First-principles data

1. Y5NiS4 (C2/m): r2SCAN reflectance at a wavelength of 450 nm 26 %, reflectance at a wavelength of 550 nm 35 %, reflectance at a wavelength of 633 nm 45 %, reflectance at a wavelength of 650 nm 46 %